crystal & space group & system & functional & remark & result \\
\hline
H2 Pd1 Rb2 & I4/mmm & - & HSE06 hybrid DFT & - & bulk modulus 15 GPa \\
Al2 P2 Sr1 & P6_3/mmc & - & HSE06 hybrid DFT & - & calculated largest Eg near the Fermi energy 0.682 eV; calculated occupied-unoccupied gap 0.682 eV \\
Cu1 Rh3 Ti2 & P-3m1 & neutral copper vacancy, 36 atoms/cell & r2SCAN meta-GGA & - & D(E) averaged from about 0.4 eV below to about 0.4 eV above EF 0.391 states/eV per atom \\
In1 La1 Mg1 Zn2 (100) & I-4m2 & 6.6 Å thin film & HSE12+SOC & - & work function 3.63 eV \\
K2Sn3Te5 & C2/m & (100) surface, 13.6 Å film & HSE06 hybrid DFT & - & calculated Eg^dir 0.731 eV \\
Ir1 Rh1 Y2 & P4/mmm & neutral iridium vacancy, 32-atom supercell, referenced to the pure elements & HSE06 hybrid DFT & doubtful: it includes the strain energy of another functional's geometry & defect formation energy 1.54 eV \\
Cd1 O4 Si1 Zn1 & Cm & neutral zinc vacancy (6-fold site), 28 atoms/cell & HSE06 hybrid DFT & - & calculated largest Eg near the Fermi energy 1.870 eV; calculated occupied-unoccupied gap 0.059 eV; M_tot per cell 2 μB; largest atomic spin magnetic moment 0.532 μB \\
Au1 Co1 La6 Rh2 & R3 & palladium-for-rhodium substitution (next to 1 Au and 6 La), substitution level 1/8 & r²SCAN+SOC & doubtful: it includes the strain energy of another functional's geometry & substitutional energy 0.10 eV \\